Simulation summary

Calculations on YCrS3 in Pnma, no. 62 (at 600 K) with r2SCAN yield a median mean free path of heat carriers of 6.3 nm, a median group velocity vg of the heat carriers of 2.6 km/s and a median relaxation time τ of the heat carriers of 2.3 ps.

Calculations on ThNi2B2C in I4/mmm, no. 139 with r2SCAN yield a phonon energy at which the cumulative resistivity at 77 K reaches 50% of its total of 12 meV.

Calculations on LiAsF6·H2O in Imma, no. 74 with r2SCAN yield an rms displacement of F along the a axis at 298 K of 0.159 Å, an rms displacement of F along the b axis at 298 K of 0.151 Å and a root-mean-square displacement of fluorine along the c axis at 298 K of 0.157 Å.

Calculations on La2Se3 in Pnma (at 600 K) with r2SCAN+rVV10 yield a lattice component of thermal conductivity (κl) of 1.3 W/m-K, a κL (isotopically pure) of 1.3 W/m-K, a lattice contribution to the thermal conductivity with 100 nm grains of 1.1 W/m-K, a thermal diffusivity of the lattice of 0.88 mm²/s, a heat capacity at constant volume (Cv) of 1.47 MJ/(m³ K) and a heat-capacity-weighted anharmonic linewidth (% of frequency) of 2.6.

Calculations on wurtzite CdTe in P6_3mc, no. 186 with r2SCAN+rVV10 and r2SCAN yield a longitudinal e_max of 0.12 C m⁻², a highest longitudinal piezoelectric charge constant d of 3.3 pC/N, a max. shear d coefficient of 7.2 pC/N, a hydrostatic piezoelectric strain coefficient (magnitude) of 0.7 pC/N, a piezoelectric voltage constant g33 maximized over crystal orientation of 35.3 mV m/N and a maximum thickness-mode electromechanical coupling coefficient k_t² of 0.2 %.

Calculations on In(TeO3)F in P2_1/c, no. 14 with r2SCAN+rVV10 yield a vib. free energy (50 K) of 60 meV/atom, a vib. free energy (100 K) of 57 meV/atom, a vib. free energy (200 K) of 45 meV/atom, a vib. free energy (298 K) of 26 meV/atom, a vib. free energy (600 K) of -72 meV/atom and a vib. free energy (1000 K) of -258 meV/atom.

Calculations on Sr2RhRuO6 in R-3, no. 148 with r2SCAN yield a nearest-neighbour Ru–O distance of 1.96 Å, a nearest-neighbour Rh–O distance of 2.03 Å and a nearest-neighbour Sr–O distance of 2.47 Å.

With r2SCAN, we obtain for Zn2GeSe4 in I-42m, no. 121 a root-mean-square displacement of Zn along one axis at 298 K of 0.114 Å, a root-mean-square displacement of Ge along one axis at 298 K of 0.097 Å and a root-mean-square displacement of Se along one axis at 298 K of 0.102 Å.

With r2SCAN, we obtain for Ti3S4 in P6_3/m, no. 176 an ωp (E ∥ a) of 1.9 eV and a c-axis plasma frequency of 1.6 eV.

With r2SCAN, we obtain for FeSi4P4 in P1, no. 1 (remark: signs depend on the cell's orientation) an electronic contribution to the Pockels coefficient r22 of 0.64 pm/V, an electronic contribution to the Pockels coefficient r11 of 0.49 pm/V, an electronic contribution to the Pockels coefficient r12 of 0.22 pm/V, an electronic contribution to the Pockels coefficient r32 of 0.14 pm/V, an electronic contribution to the Pockels coefficient r33 of 0.29 pm/V and an electronic contribution to the Pockels coefficient r23 of 0.21 pm/V.

Calculations on electrons in Cs2Pt3S4 in Fmmm with r2SCAN + SOC yield a peak τ-scaled power factor σS²/τ at 300 K of 23 ×10¹⁰ W/(m K² s), a peak τ-scaled power factor σS²/τ at 600 K of 30 ×10¹⁰ W/(m K² s) and a peak τ-scaled power factor σS²/τ at 900 K of 32 ×10¹⁰ W/(m K² s).

With r2SCAN+U and HSE06, we obtain for Cs2MnP2O7 in Pnma, no. 62 a frequency of the strongest IR mode of 1092 cm⁻¹, a highest infrared intensity among the vibrational modes of 1760 km/mol, a sum of IR intensities of 6345 km/mol and a frequency of the highest polar LO mode of 1211 cm⁻¹.

With PBEsol on HSE06 bands, we obtain for negative charge carriers (e⁻) in α-quartz SiO2 a total density-of-states effective mass at 300 K of 0.50 m_0, an effective density of states N_eff at 300 K of 0.88 ×10¹⁹ per cm³, a modelled thermopower at 300 K for a carrier density of 1 × 10¹⁸ cm⁻³ of -350 μV K⁻¹, a PF_max (model, 300 K) of 4.8 μW/(cm K²), an ion-clamped dielectric constant of 2.30 and a static dielectric constant ε0 of 4.5.

With r2SCAN+rVV10, we obtain for beta-GaS in P6_3/mmc, no. 194 (at 300 K) a κL ∥ a (within one 100 nm grain) of 18 W/m-K, a b-axis lattice thermal conductivity of a single 100 nm grain of 18 W/m-K and a κL along c in a single 100 nm grain of 1.1 W/m-K.

Calculations on AgGaSiSe4 in I-4 with r2SCAN+rVV10 yield a root-mean-square displacement of silver along the c axis at 298 K of 0.151 Å, a root-mean-square displacement of silver perpendicular to the c axis at 298 K of 0.148 Å, a root-mean-square displacement of gallium along the c axis at 298 K of 0.105 Å, a root-mean-square displacement of gallium perpendicular to the c axis at 298 K of 0.114 Å, a root-mean-square displacement of silicon along the c axis at 298 K of 0.097 Å and a root-mean-square displacement of silicon perpendicular to the c axis at 298 K of 0.096 Å.

Calculations on Rb2ZrS3 in Cmcm with r2SCAN+rVV10 (remark: has imaginary modes; without LO-TO splitting) yield an ω_max(Γ) of 425 cm⁻¹.